Simulation summary

- Al2 Co1 Cu1 Pt1 (Pmm2), 1 + 1 superlattice: PET-OMat-S (machine-learned potential) G<sub>Hill</sub> 62.99 GPa, isotropic Young's modulus in the Voigt–Reuss–Hill (VRH) scheme 165.5 GPa, Poisson's ratio (Hill) 0.314, aggregate compressional wave velocity V<sub>P</sub> 5.018 km/s, shear sound speed (polycrystalline) 2.614 km/s, Θ<sub>D</sub> (elastic) 366.8 K
- Au1 Hf1 Ni1 Si2 (I-4m2): PET-OMat-S (machine-learned potential) G<sub>Hill</sub> 42.36 GPa, isotropic Young's modulus in the Voigt–Reuss–Hill (VRH) scheme 116.5 GPa, elastic stiffness constant C<sub>11</sub> 181.6 GPa, elastic stiffness constant C<sub>12</sub> 138.0 GPa, elastic stiffness constant C<sub>13</sub> 134.5 GPa, elastic stiffness constant C<sub>33</sub> 239.9 GPa
- Au2InSn (P-6m2), 3 + 3 superlattice: PET-OMAD-S (machine-learned potential) G<sub>Hill</sub> 22.35 GPa, isotropic Young's modulus in the Voigt–Reuss–Hill (VRH) scheme 61.59 GPa, Poisson's ratio (Hill) 0.378, aggregate compressional wave velocity V<sub>P</sub> 3.114 km/s, shear sound speed (polycrystalline) 1.379 km/s, Θ<sub>D</sub> (elastic) 164.9 K
- Hf2IrPdSi2 (Pmc21), 1 + 1 superlattice: PET-OMAD-S (machine-learned potential) G<sub>Hill</sub> 97.25 GPa, isotropic Young's modulus in the Voigt–Reuss–Hill (VRH) scheme 248.2 GPa, highest Γ-point phonon frequency of the simulation cell 380.1 cm^-1, Poisson's ratio (Hill) 0.276, aggregate compressional wave velocity V<sub>P</sub> 4.991 km/s, shear sound speed (polycrystalline) 2.775 km/s
- Co1 Mn6 Ni1 (P-6m2), 1 + 1 superlattice: MACE-MPA-0 (machine-learned potential) G<sub>Hill</sub> 80.22 GPa, isotropic Young's modulus in the Voigt–Reuss–Hill (VRH) scheme 209.9 GPa, elastic stiffness constant C<sub>11</sub> 298.7 GPa, elastic stiffness constant C<sub>12</sub> 152.4 GPa, elastic stiffness constant C<sub>13</sub> 86.05 GPa, elastic stiffness constant C<sub>33</sub> 396.5 GPa
- Co2 Ge1 Nb2 Si1 (Pmc2<sub>1</sub>), 4 + 4 superlattice: MACE-MPA-0 (machine-learned potential) G<sub>Hill</sub> 101.4 GPa, isotropic Young's modulus in the Voigt–Reuss–Hill (VRH) scheme 265.1 GPa, Poisson's ratio (Hill) 0.307, aggregate compressional wave velocity V<sub>P</sub> 6.720 km/s, shear sound speed (polycrystalline) 3.546 km/s, Θ<sub>D</sub> (elastic) 491.2 K
- AlB2-type niobium diboride: PET-OMAD-S (machine-learned potential) G<sub>Hill</sub> 184.2 GPa, isotropic Young's modulus in the Voigt–Reuss–Hill (VRH) scheme 444.6 GPa, elastic stiffness constant C<sub>11</sub> 523.3 GPa, elastic stiffness constant C<sub>12</sub> 99.27 GPa, elastic stiffness constant C<sub>13</sub> 175.3 GPa, elastic stiffness constant C<sub>33</sub> 344.8 GPa [experiment: Young's modulus 637 GPa (ε, AlB2 type)]
- B1 C1 Ni2 (Amm2), 1 + 1 superlattice: PET-OMat-S (machine-learned potential) G<sub>Hill</sub> 59.32 GPa, isotropic Young's modulus in the Voigt–Reuss–Hill (VRH) scheme 162.9 GPa, highest Γ-point phonon frequency of the simulation cell 1029 cm^-1, Poisson's ratio (Hill) 0.373, aggregate compressional wave velocity V<sub>P</sub> 6.400 km/s, shear sound speed (polycrystalline) 2.878 km/s
- Al2 La1 O6 Sc1 (P4/mmm), 1 + 1 superlattice: MACE-MPA-0 (machine-learned potential) G<sub>Hill</sub> 104.3 GPa, isotropic Young's modulus in the Voigt–Reuss–Hill (VRH) scheme 266.3 GPa, Poisson's ratio (Hill) 0.277, aggregate compressional wave velocity V<sub>P</sub> 7.952 km/s, shear sound speed (polycrystalline) 4.417 km/s, Θ<sub>D</sub> (elastic) 671.6 K
- Au1 Cu1 Pt1 Ti1 (I-4m2): EAM (force field) (remark: doubtful: it relaxed to a cell whose proportions differ from the given one's by over 8%) G<sub>Hill</sub> 34.74 GPa, isotropic Young's modulus in the Voigt–Reuss–Hill (VRH) scheme 97.32 GPa, elastic stiffness constant C<sub>11</sub> 192.9 GPa, elastic stiffness constant C<sub>12</sub> 132.0 GPa, elastic stiffness constant C<sub>13</sub> 161.4 GPa, elastic stiffness constant C<sub>33</sub> 185.6 GPa
- Ag1 Cu1 N4 P2 (I-4), 1 + 1 superlattice: PET-OMat-S+D3(BJ) (machine-learned potential) G<sub>Hill</sub> 76.98 GPa, isotropic Young's modulus in the Voigt–Reuss–Hill (VRH) scheme 203.6 GPa, highest Γ-point phonon frequency of the simulation cell 1026 cm^-1, Poisson's ratio (Hill) 0.323, aggregate compressional wave velocity V<sub>P</sub> 7.090 km/s, shear sound speed (polycrystalline) 3.628 km/s
- Ce2Co2SiGeH2 (P4mm), 1 + 1 superlattice: MACE-MPA-0 (machine-learned potential) G<sub>Hill</sub> 58.63 GPa, isotropic Young's modulus in the Voigt–Reuss–Hill (VRH) scheme 146.0 GPa, highest Γ-point phonon frequency of the simulation cell 868.8 cm^-1, Poisson's ratio (Hill) 0.245, aggregate compressional wave velocity V<sub>P</sub> 4.916 km/s, shear sound speed (polycrystalline) 2.858 km/s